According to r2SCAN meta-GGA, lead selenite(001) in P2$_1$/m, monoclinic (19.2 Å slab) has a conduction band minimum below the vacuum level of 2.1 eV.
According to DFT-LDA, Cd$_2$SeTe(11-20) in P3m1, trigonal (8.8 Å slab) has a conduction band minimum below the vacuum level of 4.2 eV.
At the MS2 level, the (001) surface of ZrGeO4 in I41/a (5.3 Å film) shows a conduction band minimum below the vacuum level of 3.5 eV.
At the DFT-LDA level, HgMgTe$_2$(11-20) in R3m, rhombohedral (9.2 Å slab) shows a conduction band minimum below the vacuum level of 4.3 eV.
At the DFT (PBEsol) level, a (0001) surface slab of gadolinia (roughly 12 Å in thickness, outermost O sites occupied by S) shows a conduction band minimum below the vacuum level of 5.6 eV.
According to vdW-DF-cx, the (11-20) surface of PbSnSSe in R3m (6.3 Å film) has a conduction band minimum below the vacuum level of 3.9 eV.
According to DFT (PBEsol), Zn$_5$S$_3$Se$_2$(11-20) in R3m, rhombohedral (7.7 Å slab) has a conduction band minimum below the vacuum level of 3.6 eV.
In the lab, Cu2O (cuprite, Pn-3m) shows an electron affinity of 3.1 eV (300 K, approximate). According to HSEsol, copper(I) oxide(111) in Pn-3m, cubic (4.9 Å slab) has a conduction band minimum below the vacuum level of 4.1 eV.
According to r2SCAN meta-GGA, the (10-10) surface of LaYO3 in R32 (5.2 Å film) has a conduction band minimum below the vacuum level of 1.5 eV.
According to PBE+D3(BJ), a nanosheet of InGaSe$_2$ in P-3m1, trigonal (layer count 3) (remark: doubtful) has a conduction band minimum below the vacuum level of 4.6 eV.
According to DFT (PBE), the (11-20) surface of CuGaAsBr in R3m (6.1 Å film) has a conduction band minimum below the vacuum level of 4.3 eV.
Experiment gives SnSe2 (P-3m1) an electron affinity of 5.18 eV (n-type). At the r²SCAN+D3(BJ) level, a nanosheet of 1T-tin(IV) selenide (layer count 4) shows a conduction band minimum below the vacuum level of 5.3 eV.
According to DFT (PBEsol), Pb$_4$SnSe$_5$(110) in I4/mmm, tetragonal (12.1 Å slab) has a conduction band minimum below the vacuum level of 3.7 eV.
At the DFT (PBE) level, the (11-20) surface of InAlCO in P3m1 (3.4 Å film) shows a conduction band minimum below the vacuum level of 4.5 eV.
According to DFT (PBEsol), a (11-20) film of CdHgS2 (about 8 Å thick) has a conduction band minimum below the vacuum level of 4.6 eV.
At the revPBE level, a sheet of InSb3Se3Te3 (remark: doubtful) shows a conduction band minimum below the vacuum level of 4.7 eV.
At the DFT (PBEsol) level, the (110) surface of CsTlClBr in P4mm (3.4 Å film) shows a conduction band minimum below the vacuum level of 2.0 eV.
At the DFT (PBE) level, Zr$_2$Pt$_2$GeSi(11-20) in R3m, rhombohedral (4.4 Å slab) shows a conduction band minimum below the vacuum level of 3.8 eV.
At the PBE0 level, half-Heusler ScNiSb(110) (10.7 Å slab) shows a conduction band minimum below the vacuum level of 3.3 eV.
According to DFT (PBEsol), the (11-20) surface of SiGe in P3m1 (5.9 Å film, hydrogen-capped) has a conduction band minimum below the vacuum level of 3.3 eV.
According to HSE06 hybrid DFT, a sheet of InTe in R3m (2 layers) (remark: doubtful) has a conduction band minimum below the vacuum level of 3.8 eV.
According to PW91, the (010) surface of Si2N2O in Cmc21 (8.3 Å film) has a conduction band minimum below the vacuum level of 3.5 eV.
According to PBE+D3(BJ), a sheet of CrI3 in P3112 (2 layers) has a conduction band minimum below the vacuum level of 4.5 eV.
According to r2SCAN meta-GGA, Pb$_3$Cd$_2$Se$_5$(010) in C2/m, monoclinic (12.0 Å slab) has a conduction band minimum below the vacuum level of 3.5 eV.
At the DFT (PBEsol) level, a (001) surface slab of germania (roughly 11 Å in thickness, outermost O sites occupied by Se) shows a conduction band minimum below the vacuum level of 4.7 eV.
At the PBE+D3(BJ) level, a sheet of ReVS3Te in Pmn21 (2 layers) (remark: doubtful) shows a conduction band minimum below the vacuum level of 3.8 eV.
According to DFT (PBEsol), the (100) surface of PbSbS2Br in C2/m (13.7 Å film) has a conduction band minimum below the vacuum level of 4.3 eV.
At the PBE+D4 level, a nanosheet of BiSbSeTe$_2$ in R3m, rhombohedral (1-layer slab) (remark: doubtful) shows a conduction band minimum below the vacuum level of 4.4 eV.
At the DFT (PBEsol) level, the (10-10) surface of wurtzite LiBr in P63mc (3.6 Å film) shows a conduction band minimum below the vacuum level of 1.9 eV.
At the HSE06@PBE level, GeSiO$_4$(110) in C222$_1$, orthorhombic (15.2 Å slab) shows a conduction band minimum below the vacuum level of 3.6 eV.
According to DFT (PBE), MgZrN$_2$(10-10) in R-3m, rhombohedral (4.7 Å slab) has a conduction band minimum below the vacuum level of 3.3 eV.
At the r2SCAN meta-GGA level, HfWO$_4$(100) in P-1, triclinic (5.0 Å slab) shows a conduction band minimum below the vacuum level of 2.9 eV.